r2SCAN shifted to the HSE06 gap + SOC run on BaPb3S4 in Cmmm finished: theoretical offset of the absorption onset above the band gap = 0.21 eV, direct absorption edge (α = 10 μm⁻¹) = 1.87 eV, direct contribution to the absorption coefficient at 589 nm = 18 per μm, ideal solar cell efficiency for a 0.5 μm thick absorber with direct absorption only = 19.2 %
r2SCAN+U run on DyNi(SO₄)(OH)₃ in Pnma finished: mean Bader atomic volume of dysprosium = 13.3 Å³, mean Bader atomic volume of nickel = 8.8 Å³, mean Bader atomic volume of hydrogen = 1.9 Å³, mean Bader atomic volume of sulfur = 3.5 Å³, mean Bader atomic volume of oxygen = 14.0 Å³
r2SCAN run on Ni-Ru-Pt compound Ni₄RuPt₃ in C2/m finished: per-atom electron population of the occupied Ni(3d) states = 8.7, centroid of the occupied Ni 3d PDOS (E_F = 0) = -2.09 eV, per-atom electron population of the occupied Ru(4d) states = 7.3, centroid of the occupied Ru 4d PDOS (E_F = 0) = -2.85 eV, per-atom electron population of the occupied Pt(5d) states = 9.0, centroid of the occupied Pt 5d PDOS (E_F = 0) = -3.70 eV
r2SCAN run on PdPt₁₄Ge (palladium platinum germanide) in Cmmm finished: mean atomic volume = 15.4 Å3/atom
HSE06 run on PrSiBO5 in P31 (remark: 4f levels left out) finished: theoretical band gap = 7.19 eV
r2SCAN + SOC run on CaBi₂PdO₆ (calcium bismuth palladium oxide) in R3 finished: spin-splitting energy ΔE (VB) = 0.00 meV, conduction-band spin splitting = 38 meV, spin-splitting strength α in the conduction band = 0.33 eV Å
r2SCAN+rVV10 run on NaAg₄Br₆ (sodium silver bromide) in Amm2 finished: imaginary part of the interband dielectric function at 0.5 eV = 8.4, imaginary part of the interband dielectric function at 0.75 eV = 8.8, imaginary part of the interband dielectric function at 1 eV = 5.2, imaginary part of the interband dielectric function at 1.25 eV = 1.4, imaginary part of the interband dielectric function at 1.5 eV = 0.36, imaginary part of the interband dielectric function at 2 eV = 0.14
r2SCAN+rVV10 run on MgAl₂TeSe₃ in P1 finished: conduction-band effective mass at 5° from [110] = 0.27 m_0, conduction-band effective mass at 2° from [11̄0] = 0.43 m_0, electron effective mass at 5° from the normal to the ab plane = 0.56 m_0
r2SCAN run on Mo2IrPt in Pmm2 finished: imaginary part of the interband dielectric function at 3 eV = 34, imaginary part of the interband dielectric function at 5 eV = 12
r2SCAN+U run on Li2Co(CO3)(SO4) in P21/m finished: absolute value of eQV_zz/h at the sulfur nucleus = 0.681 MHz, highest S NQR frequency = 0.341 MHz
r2SCAN run on FeNi₂InN (iron nickel indium nitride) in P4/mmm finished: bulk modulus = 186 GPa
r2SCAN run on YMo₃B₇ (yttrium molybdenum boride) in Pnma (remark: metallic, and in good metals electrons carry most of the heat) finished: Pugh's ductility index (B/G) = 1.33, longitudinal sound velocity = 8.77 km/s, shear sound velocity = 5.37 km/s, mean sound velocity v_m = 5.93 km/s, T_D = 821 K, κ_L,min = 2.3 W m-1 K-1